{"compound": "gaseous MnCl3", "system": "name: manganese trichloride", "method": "binary-encounter-Bethe (BEB) theory on G0W0 levels//ωB97X-D3(BJ)", "remark": "not checked against measurements", "total electron-impact ionization cross section at 12 eV [Å²]": 0.0778, "total electron-impact ionization cross section at 15 eV [Å²]": 1.68, "total electron-impact ionization cross section at 20 eV [Å²]": 4.88, "total electron-impact ionization cross section at 30 eV [Å²]": 9.03, "total electron-impact ionization cross section at 50 eV [Å²]": 12.4, "total electron-impact ionization cross section at 70 eV [Å²]": 13.1}
{"compound": "sapphire (Al2O3)", "system": "defect pair of zinc at the aluminum position and zirconium at the aluminum position (ZnAl–ZrAl), charge -1, spin 1/2, about C1 symmetry, nucleus: O with 3 Al at 1.82 to 1.94 Å and 1 Zr at 2.09 Å, 2.09 Å from the atom with the most spin", "method": "r2SCAN on HSE06 geometries", "remark": "in a test radical the isotropic part was over 25% off the all-electron value", "isotropic ¹⁷O hyperfine coupling a [MHz]": -3.41, "axial ¹⁷O hyperfine coupling b (A∥ = a + 2b) [MHz]": -5.14}